Calculated properties

## Bi2O2S in P-3m1, trigonal, under biaxial strain of +2% in the (0001) plane
AM05 results
remark: without LO-TO splitting
ω_max(Γ): 389 cm^-1

## Al4NAs2P in R3m
HSE12s results
elastic constant C13: 52.17 GPa
elastic constant C33: 214.0 GPa
elastic constant C44: 41.56 GPa
Poisson's ratio (Voigt–Reuss–Hill average): 0.361
estimated Vickers hardness (empirical correlation): 4.364 GPa
longitudinal sound velocity v_l (polycrystalline): 6.315 km/s

## In2SnSe4 in C2/m
DFT-r2SCAN results
average In-site bond length (6 nearest neighbors): 2.795 Å

## Mg4SeTe3 in R3m, rhombohedral, under biaxial strain of -1.6% in the (0001) plane
PBEsol+D3 results
atomic volume: 30.6 Å³ per atom

## MgMnSe2 in Cm, monoclinic
DFT-r2SCAN results
remark: not the ground state; without LO-TO splitting
ω_max(Γ): 294 cm^-1

## Hg4S2SeTe in I-42m, tetragonal
vdW-DF3-opt2 results
atomic volume: 29.4 Å³ per atom

## TiP4 in C2/m, monoclinic
PET-OMat-S (machine-learned potential) results
G_VRH: 50.61 GPa
modulus of elasticity (Hill average): 127.8 GPa
Poisson's ratio (Voigt–Reuss–Hill average): 0.263
longitudinal sound velocity v_l (polycrystalline): 6.896 km/s
transverse sound velocity v_t of the polycrystalline aggregate: 3.912 km/s
Θ_D (elastic): 501.2 K

## BaPt2B2C in I4/mmm, tetragonal
DFT (LDA) results
enthalpy of formation: -0.43 eV/atom